DFT results

rev-vdW-DF2//r2SCAN+rVV10 predicts that the reaction aniline → NHPh* + H* (by N-H scission) on bare Ir(111) surface (A = 1.02 nm² per cell) (remark: r2SCAN+rVV10 missed its lab check on barriers) has an activation barrier from the adsorbed state of 0.98 eV and an E<sub>TS</sub> relative to the separated reactants of -1.43 eV.
rev-vdW-DF2//r2SCAN+rVV10 predicts that the etch step (*Ge)2(*GeCl)GeCl → the surface without it + GeCl2(g) (GeCl2 leaving, with its neighbour's Cl; once the site has reacted with 1 Cl2) on bare Ge(100)-p(2×2) buckled-dimer surface (surface area of 1.28 nm² per cell) (remark: r2SCAN+rVV10 missed its lab check on barriers; a higher saddle may lie on the way; for the first to leave a perfect terrace; it's only for a move to another site; other bonds change too; the saddle covers only part of the step; the saddle may be that of another motion) has an activation barrier of 1.85 eV, an activation energy of the reverse reaction, measured from an intermediate of 0.48 eV and an E<sub>a</sub>,overall (largest rise from any state to a later one, incl. desorption) of 2.98 eV.
optB88-vdW//r2SCAN+rVV10 gives the reaction O-H* + Mo(C6H6)2 → O-Mo(C6H6)(C6H6·H)* on amorphous Ta2O5 with 4.7 OH per nm² (1.27 nm² cell) (remark: r2SCAN+rVV10 missed its lab check on barriers; a lower path may exist; one patch of a glass that a learned potential made; the slab has a lower form) an activation barrier from the adsorbed state of 1.07 eV.
ωB97M-V//r2SCAN+rVV10 gives the reaction O-H* + MoO2Cl2 → O-MoO2Cl* + HCl (first ligand exchange) on hydroxylated monoclinic-phase HfO<sub>2</sub> (001), bridging OH site density 7.6 per nm² (A = 1.06 nm² per surface cell) (remark: r2SCAN+rVV10 missed its lab check on barriers; a lower path may exist) an activation energy from the adsorbed state of 1.84 eV, an E<sub>TS</sub> relative to separated reactants of -0.27 eV and a reverse activation energy from the adsorbed products of 1.58 eV.
ωB97M-V//r2SCAN+rVV10 predicts that the reaction OH* + MeSO3H → O3SMe* + H2O (surface group's replacement) on SiO<sub>2</sub>(101) surface (α-cristobalite) bearing 4.9 OH/nm² as single silanols (A = 1.63 nm² per surface cell) (remark: not checked against measurements) has an activation energy from the adsorbed state of 0.86 eV, an E<sub>TS</sub> relative to separated reactants of -0.14 eV and a reverse activation energy from the adsorbed products of 0.70 eV.
rev-vdW-DF2//r2SCAN+rVV10 predicts that the reaction Si3H8(g) → Si2H5* + SiH3* (dissociative adsorption; Si2H5 goes to the Si atom and SiH3 to the Ge atom) at neighbouring atoms of two dimers in one row (bare Si and bare Ge) on otherwise H-passivated Si(001)-2×1 surface (A = 2.36 nm² per surface cell) (remark: r2SCAN+rVV10 missed its lab check on barriers; a lower path may exist) has an activation energy from the adsorbed state of 0.33 eV, an E<sub>TS</sub> relative to separated reactants of -0.50 eV, a reverse reaction barrier of 1.98 eV and an overall reaction barrier, maximum energy rise from any state to a subsequent state of 0.33 eV.
RPBE//r2SCAN+rVV10 predicts that the reaction Ga(CH3)3(g) → Ga(CH3)2* + CH3* (dissociative adsorption; Ga(CH3)2 goes to the N rest atom and CH3 to the Al adatom) at an adatom and the nearest rest atom (bare Al and bare N) on clean AlN(000-1) surface with aluminum adatoms in a (2×2) arrangement (A = 1.00 nm² per surface cell) (remark: r2SCAN+rVV10 missed its lab check on barriers) has an activation energy from the adsorbed state of 0.07 eV, an E<sub>TS</sub> relative to separated reactants of -1.32 eV and a reverse reaction barrier of 1.00 eV.
rev-vdW-DF2 on r2SCAN+rVV10 geometries gives the reaction P-O + NH3 → P-NH2 + H-O of one molecule with one P-O bond in phosphosilicate glass (PSG) with P:Si = 1:8 (Si<sub>32</sub>P<sub>4</sub>O<sub>74</sub> model) (local geometry of one site picked for a low-energy final state: 1.58 Å bond from the attacked P (4 O ligands) to the leaving O (bound to 1 P and 1 Si, 147° apart)) (remark: barely checked against measurements; the glass is a bond-switching model; other bonds change too; probably about 0.2 eV too low, to judge by coupled cluster on molecules; the highest of 2 saddles; the H passes by way of another atom; includes the molecule's move from another atom, where it may react more easily; a higher saddle may lie on the way) a barrier to reaction from the molecule's energetically most favourable state beside the bond of 1.51 eV.
r2SCAN+rVV10 predicts that the etch step (*N)2(*NH)SiH + HF(g) → (*N)2SiHF···*NH2 (HF adding across the Si-N back bond (to *NH)) on β-Si3N4(0001) with 6.0 NH2 and 6.0 NH per nm² (1.50 nm² cell) (remark: this method missed its lab check on barriers; a higher saddle may lie on the way) has an activation energy from the adsorbed state of 1.13 eV, a TS energy relative to isolated reactants of 0.36 eV and an activation energy of the reverse reaction of 0.38 eV.
HSE06-D3(BJ)//r2SCAN+rVV10 predicts that the reaction BH3(g) → BH2* + H* (dissociative adsorption) at the two atoms of one dimer (bare Si and bare Si) on otherwise H-passivated Si(001)-2×1 surface (A = 2.36 nm² per surface cell) (remark: r2SCAN+rVV10 missed its lab check on barriers; a higher saddle may lie on the way; the saddle covers only a later part of the step) has an E<sub>act</sub>, measured from the start of the reaction coordinate of 0.06 eV, an E<sub>TS</sub> relative to separated reactants of -2.21 eV and a reverse reaction barrier of 0.04 eV.
HSE06-D3(BJ)//r2SCAN+rVV10 gives the reaction (O)2TiCl2* + H2O → (O)2TiCl(OH)* + HCl (co-reactant's ligand exchange; following O-H* + TiCl4 → O-TiCl3* + HCl and then O-H* + O-TiCl3* → (O)2TiCl2* + HCl; the grafted Ti is bonded to two O of the surface) on hydroxylated anatase TiO<sub>2</sub>(001) surface with a terminal OH density of 4.7 nm⁻² (A = 1.28 nm² per surface cell) (remark: r2SCAN+rVV10 missed its lab check on barriers) an activation energy from the adsorbed state of 0.59 eV, an E<sub>TS</sub> relative to separated reactants of -0.07 eV, a reverse activation energy from the adsorbed products of 0.09 eV and an E<sub>a</sub>,overall incl. desorption (largest energy increase from any state to a later one) of 0.92 eV.
optB88-vdW//r2SCAN+rVV10 predicts that the reaction MoO2Cl2 → MoOCl* + O* + Cl* (in which further bonds part too) on bare Ru(0001) surface (A = 1.01 nm² per cell) (remark: r2SCAN+rVV10 missed its lab check on barriers; a higher saddle may lie on the way; the adsorbed molecule has a nearly broken bond; the saddle may be that of another motion) has an activation barrier from the adsorbed state of 0.51 eV.
optB88-vdW//r2SCAN+rVV10 predicts that the reaction C2H3O2* + H2 → AcOH + H* at a full inhibitor layer of acetic acid (bound by AcOH + OH* → C2H3O2* + H2O; 4.5 per nm²) on monoclinic ZrO<sub>2</sub>(-111), hydroxylated (4.5 bridging OH per nm²) (A = 1.33 nm² per cell) (remark: r2SCAN+rVV10 missed its lab check on layers' densities and losses; an unconfirmed saddle) has an activation barrier from the adsorbed state of 1.19 eV and an E<sub>TS</sub> relative to the separated reactants of 0.96 eV.
r2SCAN+rVV10 predicts that the reaction PhSH → SPh* + H* (by S-H scission; PhSH = benzenethiol) on bare Cu(111) (0.88 nm² cell) (remark: this method missed its lab check on barriers) has an activation barrier from the adsorbed state of 0.33 eV and an E<sub>TS</sub> relative to the separated reactants of -0.84 eV.
ωB97M-V//r2SCAN+rVV10 with a CCSD(T) cluster correction predicts that the reaction Ge2H6(g) → GeH3* + GeH3* (dissociative adsorption; GeH3 goes to the Si atom and GeH3 to the C atom) at the two atoms of one dimer (bare Si and bare C) on otherwise H-passivated Si(001)-2×1 surface (A = 2.36 nm² per surface cell) (remark: r2SCAN+rVV10 missed its lab check on barriers) has an activation energy from the adsorbed state of 0.66 eV, an E<sub>TS</sub> relative to separated reactants of 0.32 eV and an overall reaction barrier, maximum energy rise from any state to a subsequent state of 0.66 eV.
HSE06-D3(BJ)//r2SCAN+rVV10 gives the reaction iPrOH → OiPr* + H* (by O-H scission; iPrOH = isopropanol) on amorphous Al2O3 with 7.2 OH per nm² (1.11 nm² cell) (remark: r2SCAN+rVV10 missed its lab check on barriers; one patch of a glass that a learned potential made; the slab has a lower form) an activation barrier from the adsorbed state of 0.57 eV and an E<sub>TS</sub> relative to the separated reactants of -0.61 eV.